{"formula": "Nb1 O4 V1(010)", "sg": "No. 15", "case": "10.0 Å thick layer", "xc": "r2SCAN+D3(BJ)-ATM", "ionization energy [eV]": 5.27}
{"formula": "Cd3 S3 Te1 Zn1", "sg": "No. 1", "case": "indium substitutional on cadmium (In_Cd) (site 2 of 6), 1 of 12 replaced", "xc": "DFT (PBEsol)", "substitutional energy [eV]": 0.86}
{"formula": "Pb4Se3Te", "sg": "P21/m", "case": "(001) surface, 10.1 Å film", "xc": "HSE06 hybrid DFT", "ionization energy [eV]": 5.13}
{"formula": "Mg1 Pb3 S5 Sn1(11-20)", "sg": "No. 160", "case": "4.0 Å thick layer", "xc": "DFT (PBEsol)", "calculated direct band gap [eV]": 1.988}
{"formula": "dicesium uranium hexabromide(111)", "sg": "No. 225", "case": "6.4 Å thick layer", "xc": "DFT (PBEsol)", "mean nearest-neighbour distance [Å]": 2.959, "separation of the film's two opposite outermost atomic planes [Å]": 3.157, "minimum interatomic distance [Å]": 2.753}
{"formula": "C3 Ge6 Si5", "sg": "No. 8", "case": "boron substitutional on carbon (B_C) (next to 4 Ge), 1 of 6 replaced", "xc": "HSE06 hybrid DFT", "substitutional energy [eV]": -1.01}
{"formula": "D03-type V3Al(110)", "case": "6.4 Å thick layer", "xc": "vdW-DF-C09", "remark": "doubtful: it includes the strain energy of another functional's geometry", "surface energy γ [J/m²]": 2.78}
{"formula": "Al1 N1 V2(11-20)", "sg": "No. 166", "case": "4.3 Å thick layer", "xc": "r2SCAN meta-GGA", "surface energy γ [J/m²]": 2.28}